Calculated properties

| compound | space group | functional | remark | magnetic moment [μB per atom] |
|---|---|---|---|---|
| orthorhombic B4 Fe1 U1 | Pbam, No. 55 | DFT (r2SCAN) | the magnetic order is undecided | 0.47 |
| Ca4AuHgCd2 | P4/mmm | DFT (r2SCAN) | - | 0.00 |
| tetragonal Mg1 Tl1 Zr2 | P4/mmm, No. 123 | DFT (r2SCAN) | - | 0.00 |
| Li4Fe2O7(O2) | P1 | DFT (PBE) | - | 0.00 |
| cubic Ce1 Ir1 Si1 | P213, No. 198 | DFT (PBE) | - | 0.24 |
| hexagonal Eu3 N1 Na1 | P63/mmc, No. 194 | DFT (r2SCAN) | - | 0.00 |
| Gd2Tl | P63/mmc | DFT (r2SCAN) | - | 0.00 |
| tetragonal Bi1 Ce1 Pd6 | I4mm, No. 107 | DFT (r2SCAN) | - | 0.00 |